When the transition state of the gas-phase abstraction Hf(N(CH3)2)4 + H → Hf(CH3NCH2)(N(CH3)2)3 + H2 (on the doublet potential energy surface) is calculated with ωB97X-D3(BJ), the abs(ν_imag) is 1090 cm⁻¹, the sum of Hirshfeld charges on the atoms of the first reactant is 0.07 e and the α minus β electron population on the first reactant's atoms is 0.48.
When the transition state of the gas-phase reaction Hf(N(CH3)2)3Cp + cyclo[OSiH2OSiH2] → Hf(OSiH2OSiH2N(CH3)2)(N(CH3)2)2Cp (singlet path, step 2 of 2; second reactant: a molecular model of a siloxane ring of two Si; surface modeled: silica) is calculated with ωB97X-D3(BJ), the abs(ν_imag) is 108 cm⁻¹ and the sum of Hirshfeld charges on the atoms of the first reactant is 0.22 e.
We ran ωB97X-D3(BJ) on the gas-phase TS for protolytic formation of ZnClI from ZnCl2 and HI with release of HCl (on the S = 0 spin surface) and found that its abs(ν_imag) is 637 cm⁻¹ and its sum of Hirshfeld charges on the atoms of the first reactant is -0.04 e.
When the transition state for MoOCl4 + cyclo[OSiH2OSiH2] → MoO(OSiH2OSiH2Cl)Cl3 in the gas phase (singlet path; second reactant: a molecular model of a siloxane ring of two Si; surface modeled: silica) is calculated with ωB97X-D3(BJ), the abs(ν_imag) is 154 cm⁻¹ and the sum of Hirshfeld charges on the atoms of the first reactant is 0.05 e.
When the activated complex through which SiHCl3 and SiH3N(CH3)2 exchange ligands in the gas phase to form SiCl3N(CH3)2 and SiH4 (on the S = 0 spin surface) is calculated with ωB97X-D3(BJ), the abs(ν_imag) is 313 cm⁻¹, the bond length d_Si–Si of the additional intermolecular bond between the reactants is 2.78 Å, the Si-Si Mayer index, additional bond between the reaction partners is 0.19 and the sum of Hirshfeld charges on the atoms of the first reactant is -0.12 e.
When the transition state of the gas-phase reaction MoO2Br2 + cyclo[NHSiH2NHSiH2] → MoO(cyclo[NSiH2NHSiH2])(OH)Br2 (singlet path; second reactant: a molecular model of a silazane ring of two Si; surface modeled: silicon nitride) is calculated with ωB97X-D3(BJ), the abs(ν_imag) is 1257 cm⁻¹ and the sum of Hirshfeld charges on the atoms of the first reactant is 0.02 e.
When the transition state of the gas-phase ligand exchange Mo(CH2CHCH2)Cp(CO)2 + Si2H6 → MoHCp(CO)2 + CH2CHCH2SiH2SiH3 (on the S = 0 spin surface) is calculated with ωB97X-D3(BJ), the abs(ν_imag) is 294 cm⁻¹, the Mo–Si distance for the extra bond between the two reactants is 2.89 Å, the Mayer bond order for the additional inter-reactant Mo-Si bond is 0.36 and the sum of Hirshfeld charges on the atoms of the first reactant is 0.23 e.
We ran ωB97X-D3(BJ) on the activated complex through which MoOCl4 and Al(CH3)3 exchange ligands in the gas phase to form MoO(CH3)Cl3 and Al(CH3)2Cl (step 1 of the 2-step path with 2S+1 = 1) and found that its abs(ν_imag) is 70 cm⁻¹ and its sum of Hirshfeld charges on the atoms of the first reactant is 0.19 e.
We ran ωB97X-D3(BJ) on the transition state of the gas-phase oxidative addition Ru(cymene) + H2O → RuH(cymene)(OH) (singlet path; cymene: p-cymene) and found that its abs(ν_imag) is 1173 cm⁻¹ and its sum of Hirshfeld charges on the atoms of the first reactant is 0.14 e.
We ran ωB97X-D3(BJ) on the transition state of the gas-phase oxygen transfer MoO2Cl2 + CO → MoOCl2 + CO2 (along the triplet reaction path) and found that its abs(ν_imag) is 397 cm⁻¹, its Mo–C distance for the extra bond between the two reactants is 2.28 Å, its Mayer bond order for the additional inter-reactant Mo-C bond is 0.31, its sum of Hirshfeld charges on the atoms of the first reactant is -0.19 e and its α minus β electron population on the first reactant's atoms is 1.76.
We ran ωB97X-D3(BJ) on the transition state of the gas-phase silylation RhCl(CO)2 + Si2H6 → Rh(SiH3)(CO)2 + SiH3Cl (singlet path) and found that its abs(ν_imag) is 164 cm⁻¹, its Rh–Si distance for the extra bond between the two reactants is 2.49 Å, its Mayer bond order for the additional inter-reactant Rh-Si bond is 0.59 and its sum of Hirshfeld charges on the atoms of the first reactant is 0.10 e.
We ran ωB97X-D3(BJ) on the transition state of the gas-phase ligand exchange Ru(C2H5)Cp(CO)2 + Si2H6 → RuHCp(CO)2 + CH3CH2SiH2SiH3 (singlet path) and found that its abs(ν_imag) is 162 cm⁻¹, its Ru–Si distance for the extra bond between the two reactants is 2.46 Å, its Mayer bond order for the additional inter-reactant Ru-Si bond is 0.54 and its sum of Hirshfeld charges on the atoms of the first reactant is 0.10 e.